r²SCAN+D3(BJ) gives VOF2 (Imm2) (spins parallel) a magnetic moment per atom of 0.25 μB/atom.

DFT (PBEsol) gives K₂MnF₄ (Fmmm) a magnetic moment per atom of 0.00 μB/atom.

HSE06 hybrid DFT predicts that CoZr₄N₅ (I4/m) (spins alternating (001) planes) has a magnetic moment per atom of 0.00 μB/atom.

r2SCAN meta-GGA gives TiTe₃ (P4/mmm) a magnetic moment per atom of 0.49 μB/atom.

r2SCAN meta-GGA predicts that AuCrTe₂ (Cm) (remark: not the ground state) has a magnetic moment per atom of 0.00 μB/atom.

DFT (PBEsol) gives IrCo₂Cu₂Al (Imm2) a magnetic moment per atom of 0.45 μB/atom.

HSE06 hybrid DFT gives TaV3O8 (R-3) a magnetic moment per atom of 0.33 μB/atom.

optPBE-vdW gives Ta₆VFe (Cmmm) a magnetic moment per atom of 0.01 μB/atom.